Computed values

Q: What does PBEsol on HSE06 geometries give for the model's only Zn atom bonded to three O in the amorphous In3GaZn2O8 in a stack of amorphous HfO2 film on amorphous In3GaZn2O8 (remark: atoms' shifts narrowly missed their lab check; one small model of the interface)?
A: The initial-state Zn 2p chemical shift referenced to the mean peak position inside the amorphous In3GaZn2O8 layer is 0.89 eV.